When barium manganese scandium sulfide (BaMnSc2S5) (P21/m) is calculated with r²SCAN+U+rVV10, the crystal density is 3.53 g cm⁻³ and the E_hull (compound itself excluded from the hull) is 22 meV/atom. When intermetallic TcMn4Os3 (P-6m2) is calculated with r2SCAN, the crystal density is 13.48 g cm⁻³, the atomization energy per atom is 5.43 eV per atom and the density of states at the Fermi level is 0.86 per eV per atom. We ran r2SCAN on tungsten nickel phosphide (WNiP) (P-62m) and found that its crystal density is 12.45 g cm⁻³, its E_hull (compound itself excluded from the hull) is 52 meV/atom, its atomization energy per atom is 5.69 eV per atom and its density of states at the Fermi level is 0.80 per eV per atom. When Ca2Si3S (R-3m) is calculated with r2SCAN, the crystal density is 2.48 g cm⁻³, the E_hull (compound itself excluded from the hull) is 38 meV/atom, the atomization energy per atom is 4.52 eV per atom and the density of states at the Fermi level is 0.05 per eV per atom. We ran r2SCAN on BaGeO2 (Pbcm) and found that its crystal density is 5.35 g cm⁻³. We ran r2SCAN on intermetallic Hf5Zn4 (I4/mmm) and found that its crystal density is 11.66 g cm⁻³, its E_hull (compound itself excluded from the hull) is 6 meV/atom, its atomization energy per atom is 4.41 eV per atom and its density of states at the Fermi level is 0.37 per eV per atom. When lanthanum platinum germanide (La2PtGe2) (I41md) (no spin) is calculated with r2SCAN, the crystal density is 8.30 g cm⁻³, the atomization energy per atom is 5.32 eV per atom and the density of states at the Fermi level is 0.636 per eV per atom. We ran r²SCAN+rVV10 on SbAsSe4 (P21) and found that its crystal density is 5.27 g cm⁻³, its E_hull (compound itself excluded from the hull) is 15 meV/atom and its atomization energy per atom is 2.94 eV per atom. We ran r2SCAN on Ir2SiO6 (Pnma) (no spin) and found that its crystal density is 9.80 g cm⁻³, its atomization energy per atom is 5.40 eV per atom and its density of states at the Fermi level is 0.051 per eV per atom. When Al2O8P2 (Imm2) is calculated with r2SCAN, the crystal density is 1.74 g cm⁻³, the E_hull (compound itself excluded from the hull) is 108 meV/atom and the atomization energy per atom is 5.81 eV per atom. In the lab, Al2O8P2 (berlinite, P3121) shows a density of 2.64 g/cm³ (natural crystal). When strontium yttrate (SrY2O4) (Cmcm) (no spin) is calculated with r2SCAN, the crystal density is 5.26 g cm⁻³ and the atomization energy per atom is 6.65 eV per atom. In experiments on SrY2O4 (Pnma), the density is 5.28 g/cm³ (ceramic, 298 K, bulk density of sintered sample, 98.8% dense). When Sr2AlAsO6 (Fm-3m) is calculated with r2SCAN, the crystal density is 5.77 g cm⁻³, the E_hull (compound itself excluded from the hull) is 115 meV/atom and the atomization energy per atom is 5.37 eV per atom. We ran r2SCAN on In2Li3Se4F (Cm) and found that its crystal density is 4.15 g cm⁻³, its E_hull (compound itself excluded from the hull) is 48 meV/atom and its atomization energy per atom is 3.48 eV per atom. We ran r2SCAN on strontium tungsten silicide (SrW5Si3) (Pmma) and found that its crystal density is 11.30 g cm⁻³, its E_hull (compound itself excluded from the hull) is 66 meV/atom, its atomization energy per atom is 6.34 eV per atom and its density of states at the Fermi level is 0.37 per eV per atom. We ran r²SCAN+U+rVV10 on potassium iron bromide (KFeBr3) (Pnma) and found that its crystal density is 4.08 g cm⁻³ and its E_hull (compound itself excluded from the hull) is -22 meV/atom. When indium tungsten oxide (In3WO6) (R-3) is calculated with r²SCAN+U, the crystal density is 8.20 g cm⁻³ and the E_hull (compound itself excluded from the hull) is 101 meV/atom. We ran r²SCAN+rVV10 on GaP3N6 (P1) and found that its crystal density is 3.81 g cm⁻³, its E_hull (compound itself excluded from the hull) is -49 meV/atom and its atomization energy per atom is 4.81 eV per atom. When nickel vanadium fluoride (NiVF4) (Cmmm) is calculated with r²SCAN+U, the crystal density is 4.36 g cm⁻³ and the E_hull (compound itself excluded from the hull) is 53 meV/atom. When Al2TiO5 (Pnna) is calculated with r2SCAN, the crystal density is 4.08 g cm⁻³ and the atomization energy per atom is 6.46 eV per atom. In the lab, Al2TiO5 (Cmcm) shows a density of 3.68 g/cm³ (theoretical full density). When Be2SiON2 (Pmc21) is calculated with r2SCAN, the crystal density is 3.17 g cm⁻³, the E_hull (compound itself excluded from the hull) is 27 meV/atom and the atomization energy per atom is 6.01 eV per atom. When bismuth gold scandium oxide (BiAuSc2O6) (P1) is calculated with r²SCAN+rVV10, the crystal density is 7.83 g cm⁻³, the E_hull (compound itself excluded from the hull) is 35 meV/atom and the atomization energy per atom is 5.51 eV per atom. We ran r2SCAN on magnesium oxide (Mg2O) (P-3m1) and found that its crystal density is 2.68 g cm⁻³, its E_hull (compound itself excluded from the hull) is 168 meV/atom, its atomization energy per atom is 3.90 eV per atom and its density of states at the Fermi level is 0.17 per eV per atom. When ordered In0.25Al0.75N (I-42m) is calculated with r2SCAN, the crystal density is 4.53 g cm⁻³, the E_hull (compound itself excluded from the hull) is 54 meV/atom and the atomization energy per atom is 5.24 eV per atom. We ran r2SCAN on zirconium iron antimonide (ZrFeSb) (F-43m) (no spin) and found that its crystal density is 7.86 g cm⁻³, its atomization energy per atom is 4.60 eV per atom and its density of states at the Fermi level is 1.819 per eV per atom.